Calculated properties

Q: What does GGA-PBE give for a neutral Zr vacancy in ZrTi2N3 (I4/mmm) (30-atom cell, from the pure elements)?
A: The formation energy E_f is 3.1 eV.

Q: What does GGA-PBEsol give for neutral antisite zinc on the cadmium sublattice in cadmium zinc oxide CdZnO₂ (P4/mmm, No. 123) (32-atom simulation cell, with respect to the elemental phases)?
A: The formation energy E_f is -0.9 eV.

Q: What does GGA-PBE give for a neutral N vacancy in MgGeN2 (R-3m) (28-atom cell, from the pure elements) (remark: doubtful: it includes the strain energy of another functional's geometry)?
A: The formation energy E_f is 3.3 eV.

Task: estimate the GGA-PBE result for the neutral phosphorus vacancy (next to 2 Nb and 4 Ta) in tantalum niobium phosphide TaNbP₂ (Imm2, No. 44) (36-atom simulation cell, with respect to the elemental phases) (remark: doubtful).
Answer: formation energy E_f 4.1 eV

Task: estimate the MACE-MPA-0 (machine-learned potential) result for the neutral nickel vacancy (site 4 of 5) in platinum nickel silicide Pt₃Ni₅Si₈ (Pm, No. 6) (32-atom simulation cell, with respect to the elemental phases).
Answer: formation energy E_f 1.8 eV

Q: What does LDA give for a neutral Ga-on-As antisite (next to 3 Ga and 1 In) in In2GaPAs2 (P3m1) (24-atom cell, from the pure elements) (remark: doubtful: it includes the strain energy of another functional's geometry)?
A: The formation energy E_f is 1.5 eV.

Q: What does GGA-PBEsol give for a neutral O interstitial in AlSc4N5 (R-3m) (40-atom cell, from the pure elements) (remark: doubtful: it includes the strain energy of another functional's geometry)?
A: The formation energy E_f is 0.4 eV.

Task: estimate the revPBE+D3(BJ) result for a neutral In-on-P antisite in InGaPSb (Pmm2) (32-atom cell, from the pure elements) (remark: doubtful: it includes the strain energy of another functional's geometry).
Answer: formation energy E_f 1.5 eV

Q: What does GGA-PBE give for neutral antisite niobium on the lead sublattice in A15 Nb₃Pb (32-atom supercell, Pb-rich conditions)?
A: The formation energy E_f is -1.1 eV.

Task: estimate the r²SCAN result for a neutral As vacancy (site 5 of 5) in Ga5AlPAs5 (Pm) (24-atom cell, from the pure elements) (remark: doubtful: it includes the strain energy of another functional's geometry).
Answer: formation energy E_f 3.8 eV

Task: estimate the RPBE result for the neutral mercury vacancy in Cr3Si-type Ti₃Hg (32-atom supercell, Ti-rich conditions) (remark: doubtful: it includes the strain energy of another functional's geometry).
Answer: formation energy E_f 2.9 eV

Q: What does r²SCAN give for a neutral Li interstitial in ZnSb2O4 (P42/mbc) (28-atom cell, from the pure elements)?
A: The formation energy E_f is 0.7 eV.

Task: estimate the WC result for the neutral oxygen vacancy (site 1 of 6) in tin copper oxide SnCuO₂ (Pm, No. 6) (24-atom simulation cell, with respect to the elemental phases) (remark: doubtful: it includes the strain energy of another functional's geometry).
Answer: formation energy E_f 2.6 eV

Task: estimate the GGA-PBEsol result for neutral antisite silicon on the tin sublattice (next to 3 Ge and 1 Si) in Si₃GeSn₂ (P3m1, No. 156) (24-atom simulation cell, with respect to the elemental phases).
Answer: formation energy E_f -0.1 eV

Task: estimate the AM05 result for the neutral germanium vacancy in kesterite-type CZGeSe (32-atom simulation cell, with respect to the elemental phases) (remark: doubtful: it includes the strain energy of another functional's geometry).
Answer: formation energy E_f 1.7 eV

Task: estimate the r2SCAN+D3(BJ) result for a neutral Bi vacancy in NaBiTi2O6 (R3) (40-atom cell, from the pure elements) (remark: doubtful: it includes the strain energy of another functional's geometry).
Answer: formation energy E_f 5.9 eV

Q: What does PET-OMat-S (machine-learned potential) give for the neutral mercury vacancy in CdHgSSe (R3m, No. 160) (28-atom simulation cell, with respect to the elemental phases)?
A: The formation energy E_f is 2.5 eV.

Q: What does r²SCAN give for a neutral native antimony interstitial in In₆SbAs₄P (Cm, No. 8) (36-atom simulation cell, with respect to the elemental phases) (remark: doubtful: it includes the strain energy of another functional's geometry)?
A: The formation energy E_f is 3.0 eV.

Q: What does PBE+D3(BJ) give for a neutral Mg vacancy in CdMgTe2 (P3m1) (36-atom cell, from the pure elements) (remark: doubtful: it includes the strain energy of another functional's geometry)?
A: The formation energy E_f is 3.7 eV.

Q: What does SevenNet-l3i5 (machine-learned potential) give for neutral antisite vanadium on the manganese sublattice in B2 VMn (32-atom supercell, Mn-rich conditions)?
A: The formation energy E_f is 1.1 eV.

Q: What does GGA-PBE give for the neutral barium vacancy in BaAl₄ intermetallic (I4/mmm, No. 139) (25-atom supercell, Ba-rich conditions) (remark: doubtful: it includes the strain energy of another functional's geometry)?
A: The formation energy E_f is 3.2 eV.

Q: What does GGA-PBE give for the neutral indium vacancy in indium gallium aluminum oxide InGa₂AlO₆ (R3, No. 146) (40-atom simulation cell, with respect to the elemental phases) (remark: doubtful: it includes the strain energy of another functional's geometry)?
A: The formation energy E_f is 7.2 eV.

Task: estimate the PBE+D3(BJ) result for the neutral tungsten vacancy in tungsten molybdenum oxide WMoO₄ (P6̄m2, No. 187) (24-atom simulation cell, with respect to the elemental phases).
Answer: formation energy E_f 5.1 eV

Q: What does LDA give for the neutral nitrogen vacancy (next to 6 Sc) in scandium indium nitride Sc₃InN₄ (Pm3̄m, No. 221) (32-atom simulation cell, with respect to the elemental phases)?
A: The formation energy E_f is 4.4 eV.

Q: What does BLYP give for a neutral O vacancy (next to 2 Ti) in Sr2TiRuO6 (P4/mmm) (30-atom cell, from the pure elements) (remark: doubtful: it includes the strain energy of another functional's geometry)?
A: The formation energy E_f is 3.4 eV.

Q: What does PET-OMAD-S (machine-learned potential) give for a neutral In interstitial in InGaPAs (R3m) (28-atom cell, from the pure elements)?
A: The formation energy E_f is 2.0 eV.

Q: What does GGA-PBE give for neutral antisite tin on the germanium sublattice (next to 4 Si) in SnSi₃Ge₄ (Pmm2, No. 25) (32-atom simulation cell, with respect to the elemental phases)?
A: The formation energy E_f is 0.3 eV.

Task: estimate the GGA-PBEsol result for the neutral tin vacancy in SnGeO₄ (Pmn2₁, No. 31) (24-atom simulation cell, with respect to the elemental phases).
Answer: formation energy E_f 11.6 eV

Q: What does GGA-PBE give for the neutral titanium vacancy in dizinc titanate (P4₁22, No. 91) (28-atom simulation cell, with respect to the elemental phases)?
A: The formation energy E_f is 13.2 eV.

Task: estimate the GGA-PBEsol result for the neutral gallium vacancy (site 3 of 3) in indium gallium aluminum nitride In₂Ga₃AlN₆ (Cm, No. 8) (24-atom simulation cell, with respect to the elemental phases).
Answer: formation energy E_f 7.4 eV

Task: estimate the optB88-vdW result for neutral antisite zirconium on the platinum sublattice in ZrPtSe₃Te (P3m1, No. 156) (24-atom simulation cell, with respect to the elemental phases) (remark: doubtful: it includes the strain energy of another functional's geometry).
Answer: formation energy E_f -2.0 eV

Task: estimate the MACE-MPA-0 (machine-learned potential) result for a neutral Sc vacancy in Sc2Ge2Te5 (P-3m1) (36-atom cell, from the pure elements) (remark: doubtful: it includes the strain energy of another functional's geometry).
Answer: formation energy E_f 3.6 eV